Simulation summary

Crystal; Space group; Case; Theory; Remark; Result
Co4Pt; Immm; on the lattice of Co4Ni; GAM; -; magnetic moment per atom 1.5 μB per atom
CaTlO6Cl; P312; -; GAM; -; "stiffness matrix element C33 104.7 GPa; stiffness matrix element C44 20.72 GPa; ν_H 0.339; polycrystalline longitudinal sound velocity 4.822 km/s; aggregate shear-wave velocity V_S 2.381 km/s; Debye temperature derived from elastic moduli 337.1 K"
TiNbSiC; P-6m2; on the lattice of TiNbGaC; r2SCAN meta-GGA; -; ρ(300 K) 31 micro-ohm cm
AuCuZn4; C2/m; -; r2SCAN+D3(BJ)-ATM; -; density of states N(E) averaged over approximately E_F ± 0.2 eV 0.218 states/eV per atom
orthorhombic lanthanum orthotantalate; -; -2.4% biaxial strain in the (010) plane; RS-DDH+SOC; -; theoretical band gap E_g 5.5 eV
Zn3Sn2SiP6; C2; -; vdW-DF-C09; -; directionally averaged hole effective mass (harmonic mean) 0.204 m₀
NbWTiC3; P3m1; -; PET-MAD-S 1.6 (machine-learned potential); without LO-TO splitting; highest-frequency Γ mode without LO–TO splitting 714 cm^-1
BeTlAlSe4; I-4; -; r2SCAN meta-GGA; doubtful; "mean high-frequency relative permittivity 7.475; directionally averaged long-wavelength refractive index 2.734"
Sn2O3; R-3; +1.2% biaxial strain in the (0001) plane; rVV10; without LO-TO splitting; highest-frequency Γ mode without LO–TO splitting 575 cm^-1
CdSiF6; Fm-3m; -; HSE06 hybrid DFT; -; "theoretical lowest direct band-gap energy E_dir 7.397 eV; shear modulus (VRH average) 26.89 GPa; Young's modulus E in the Hill approximation 72.60 GPa; stiffness matrix element C11 179.2 GPa; stiffness matrix element C12 31.32 GPa; stiffness matrix element C44 11.47 GPa"
LaPdSi; I41md; +1.5% uniaxial strain along [110]; DFT (PBEsol); -; theoretical band gap E_g 0.0 eV
KBrCl2; R-3m; on the lattice of RbBrCl2; PET-MAD-S 1.6 (machine-learned potential); without LO-TO splitting; highest-frequency Γ mode without LO–TO splitting 260 cm^-1